PET-OMAD-S+D3(BJ) (machine-learned potential) run on CaZn2PI3 in Pm finished: volume = 29.0 Å³ per atom
DFT (PBEsol) run on Li4Sr3SnPbN6 in Cm finished: volume = 14.7 Å³ per atom